Simulation summary

At the DFT (r2SCAN) level, an O atom (neighbours Ga at 1.84 Å (which has 5 O), Ga at 1.87 Å (5 O), In at 2.19 Å (6 O); H at 2.29 Å; 2.29 Å from the defect) at interstitial H (charge 0; as H on metal; nearest metals Ga at 2.0 Å, Ga at 2.7 Å, Ga at 2.8 Å, Ga at 3.0 Å and Ga at 3.1 Å) in indium gallium oxide (amorphous, 1 In per 2 Ga) (remark: a learned potential made the glass; this form is never the stable one in HSE06) shows an oxygen-17 isotropic hyperfine coupling (HFC) of -19.7 MHz, a smallest-magnitude principal component of the oxygen-17 hyperfine interaction of -10.9 MHz, an intermediate-magnitude ¹⁷O A-tensor principal component of -11.0 MHz and a largest-magnitude ¹⁷O A-tensor principal component of -37.2 MHz.

At the DFT (r2SCAN) level, an O atom (neighbours Ga at 1.84 Å (which has 4 O), Ga at 1.84 Å (4 O), Zn at 1.96 Å (3 O); 3.66 Å from the defect) at an O vacancy holding one H (charge 0; as H on metal; the missing O was bonded to 4 Zn; nearest metals Zn at 2.0 Å, Zn at 2.0 Å, Zn at 2.0 Å, Zn at 2.2 Å and Zn at 3.2 Å) in amorphous 1:3:6 indium-gallium-zinc oxide (remark: not checked against measurements; a learned potential made the glass; it may ionize in a larger cell; this form is never the stable one in HSE06) shows an oxygen-17 isotropic hyperfine coupling (HFC) of -48.2 MHz, a smallest-magnitude principal component of the oxygen-17 hyperfine interaction of -41.5 MHz, an intermediate-magnitude ¹⁷O A-tensor principal component of -41.5 MHz and a largest-magnitude ¹⁷O A-tensor principal component of -61.7 MHz.

According to HSE06 on r2SCAN geometries, an O atom (neighbours Ga at 1.88 Å (which has 3 O), Zn at 2.05 Å (5 O), Zn at 2.10 Å (4 O), In at 2.17 Å (6 O); 2.9 Å from the defect) at an O vacancy (charge +1; the missing O was bonded to 1 In, 1 Ga and 2 Zn; nearest metals Ga at 1.6 Å, Zn at 2.1 Å, In at 2.3 Å, Zn at 2.7 Å and Ga at 3.4 Å) in melt-quenched amorphous InGaZnO₄ (quench rate 270 K/ps) (remark: not checked against measurements; a learned potential made the glass; the structure isn't a minimum in HSE06; this form is never the stable one in HSE06) has an oxygen-17 isotropic hyperfine coupling (HFC) of -35.4 MHz, a smallest-magnitude principal component of the oxygen-17 hyperfine interaction of -22.9 MHz, an intermediate-magnitude ¹⁷O A-tensor principal component of -23.3 MHz and a largest-magnitude ¹⁷O A-tensor principal component of -60.1 MHz.

At the DFT (r2SCAN) level, an O atom (neighbours Zn at 1.97 Å (which has 3 O), Zn at 2.03 Å (4 O), In at 2.17 Å (5 O), In at 2.43 Å (4 O); 3.01 Å from the defect) at an O vacancy (charge +1; the missing O was bonded to 1 In and 2 Zn; nearest metals Zn at 1.9 Å, In at 2.0 Å, Zn at 2.4 Å, Zn at 2.8 Å and In at 3.4 Å) in amorphous In-Ga-Zn oxide (In:Ga:Zn = 1:1:2) (remark: not checked against measurements; a learned potential made the glass; this form is never the stable one in HSE06) shows an oxygen-17 isotropic hyperfine coupling (HFC) of -75.0 MHz, a smallest-magnitude principal component of the oxygen-17 hyperfine interaction of -62.0 MHz, an intermediate-magnitude ¹⁷O A-tensor principal component of -63.0 MHz and a largest-magnitude ¹⁷O A-tensor principal component of -99.0 MHz.

At the DFT (r2SCAN) level, an O atom (neighbours Zn at 1.94 Å (which has 4 O), Ga at 2.00 Å (5 O), In at 2.24 Å (5 O), In at 2.26 Å (5 O); 2.63 Å from the defect) at interstitial H (charge 0; as H on metal; nearest metals Zn at 1.7 Å, Zn at 1.8 Å, In at 2.9 Å, In at 3.3 Å and In at 3.5 Å) in amorphous 2:1:2 indium-gallium-zinc oxide (remark: a learned potential made the glass; the structure isn't a minimum in HSE06; this form is never the stable one in HSE06) shows an oxygen-17 isotropic hyperfine coupling (HFC) of -23.5 MHz, a smallest-magnitude principal component of the oxygen-17 hyperfine interaction of -7.7 MHz, an intermediate-magnitude ¹⁷O A-tensor principal component of -8.0 MHz and a largest-magnitude ¹⁷O A-tensor principal component of -54.9 MHz.

According to LAK on r2SCAN geometries, an O atom (neighbours Ga at 1.82 Å (which has 4 O), Zn at 1.89 Å (4 O), In at 2.04 Å (3 O); 3.11 Å from the defect) at an O vacancy (charge +1; the missing O was bonded to 1 In, 1 Ga and 1 Zn; nearest metals In at 1.9 Å, Zn at 2.0 Å, Ga at 2.6 Å, Ga at 3.7 Å and Ga at 3.9 Å) in amorphous 1:2:1 indium-gallium-zinc oxide (remark: not checked against measurements; a learned potential made the glass; this form is never the stable one in HSE06) has an oxygen-17 isotropic hyperfine coupling (HFC) of -43.6 MHz, a smallest-magnitude principal component of the oxygen-17 hyperfine interaction of -32.8 MHz, an intermediate-magnitude ¹⁷O A-tensor principal component of -33.1 MHz and a largest-magnitude ¹⁷O A-tensor principal component of -65.0 MHz.

At the DFT (r2SCAN) level, an O atom (neighbours Ga at 1.84 Å (which has 3 O), Ga at 1.84 Å (4 O), Zn at 1.98 Å (4 O); 2.98 Å from the defect) at an O vacancy (charge +1; the missing O was bonded to 1 Ga and 2 Zn; nearest metals Ga at 1.7 Å, Zn at 2.0 Å, Zn at 2.1 Å, Zn at 2.9 Å and Zn at 3.8 Å) in gallium zinc oxide (amorphous, 1 Ga per 1 Zn) (remark: not checked against measurements; a learned potential made the glass; this form is never the stable one in HSE06) shows an oxygen-17 isotropic hyperfine coupling (HFC) of -52.2 MHz, a smallest-magnitude principal component of the oxygen-17 hyperfine interaction of -40.7 MHz, an intermediate-magnitude ¹⁷O A-tensor principal component of -41.2 MHz and a largest-magnitude ¹⁷O A-tensor principal component of -74.6 MHz.

At the LAK on r2SCAN geometries level, an O atom (neighbours Zn at 1.95 Å (which has 3 O), Zn at 1.96 Å (4 O), Zn at 2.10 Å (4 O), Zn at 2.17 Å (5 O); 2.36 Å from the defect) at an O vacancy (charge +1; the missing O was bonded to 1 Ga and 2 Zn; nearest metals Zn at 1.5 Å, Zn at 1.8 Å, Ga at 2.9 Å, Zn at 3.0 Å and Zn at 3.5 Å) in gallium zinc oxide (amorphous, 1 Ga per 5 Zn) (remark: not checked against measurements; a learned potential made the glass; it may ionize in a larger cell; this form is never the stable one in HSE06) shows an oxygen-17 isotropic hyperfine coupling (HFC) of -67.2 MHz, a smallest-magnitude principal component of the oxygen-17 hyperfine interaction of -56.4 MHz, an intermediate-magnitude ¹⁷O A-tensor principal component of -56.8 MHz and a largest-magnitude ¹⁷O A-tensor principal component of -88.3 MHz.

According to HSE06 on r2SCAN geometries, an O atom (neighbours Ga at 1.81 Å (which has 4 O), Ga at 1.82 Å (4 O); 2.23 Å from the defect) at an O vacancy (charge +1; the missing O was bonded to 3 Ga; nearest metals Ga at 1.8 Å, Ga at 1.9 Å, Ga at 2.9 Å, Zn at 3.7 Å and Ga at 3.7 Å) in gallium zinc oxide (amorphous, 5 Ga per 1 Zn) (remark: not checked against measurements; a learned potential made the glass; this form is never the stable one in HSE06) has an oxygen-17 isotropic hyperfine coupling (HFC) of -122 MHz, a smallest-magnitude principal component of the oxygen-17 hyperfine interaction of -112 MHz, an intermediate-magnitude ¹⁷O A-tensor principal component of -115 MHz and a largest-magnitude ¹⁷O A-tensor principal component of -139 MHz.

According to DFT (r2SCAN), an O atom (neighbours Zn at 1.99 Å (which has 4 O), In at 2.10 Å (4 O), In at 2.13 Å (6 O), In at 2.54 Å (7 O); 3.53 Å from the defect) at an O vacancy (charge +1; the missing O was bonded to 3 In and 1 Ga; nearest metals In at 2.0 Å, In at 2.2 Å, In at 2.3 Å, Ga at 2.9 Å and Zn at 3.2 Å) in amorphous 3:1:2 indium-gallium-zinc oxide (remark: not checked against measurements; a learned potential made the glass; this form is never the stable one in HSE06) has an oxygen-17 isotropic hyperfine coupling (HFC) of -41.8 MHz, a smallest-magnitude principal component of the oxygen-17 hyperfine interaction of -27.2 MHz, an intermediate-magnitude ¹⁷O A-tensor principal component of -27.3 MHz and a largest-magnitude ¹⁷O A-tensor principal component of -70.9 MHz.

According to LAK on r2SCAN geometries, an O atom (neighbours Ga at 1.86 Å (which has 5 O), Ga at 1.88 Å (3 O), In at 2.08 Å (5 O); 3.38 Å from the defect) at an O vacancy holding one H (charge 0; as H on metal; the missing O was bonded to 1 In, 1 Ga and 1 Zn; nearest metals Ga at 1.7 Å, In at 1.8 Å, Zn at 2.1 Å, Ga at 3.5 Å and Zn at 3.6 Å) in amorphous In-Ga-Zn oxide (In:Ga:Zn = 1:4:1) (remark: not checked against measurements; a learned potential made the glass; it may ionize in a larger cell; this form is never the stable one in HSE06) has an oxygen-17 isotropic hyperfine coupling (HFC) of -44.9 MHz, a smallest-magnitude principal component of the oxygen-17 hyperfine interaction of -37.1 MHz, an intermediate-magnitude ¹⁷O A-tensor principal component of -37.4 MHz and a largest-magnitude ¹⁷O A-tensor principal component of -60.1 MHz.

According to HSE06 on r2SCAN geometries, an O atom (neighbours Ga at 1.93 Å (which has 3 O), Zn at 1.99 Å (4 O), Zn at 2.00 Å (4 O), Zn at 2.08 Å (3 O); 2.46 Å from the defect) at an O vacancy holding one H (charge 0; as H on metal; the missing O was bonded to 1 Ga and 3 Zn; nearest metals Zn at 1.7 Å, Zn at 1.9 Å, Zn at 2.3 Å, Ga at 2.7 Å and Zn at 3.3 Å) in gallium zinc oxide (amorphous, 1 Ga per 2 Zn) (remark: not checked against measurements; a learned potential made the glass; this form is never the stable one in HSE06) has an oxygen-17 isotropic hyperfine coupling (HFC) of -73.1 MHz, a smallest-magnitude principal component of the oxygen-17 hyperfine interaction of -61.4 MHz, an intermediate-magnitude ¹⁷O A-tensor principal component of -61.7 MHz and a largest-magnitude ¹⁷O A-tensor principal component of -96.1 MHz.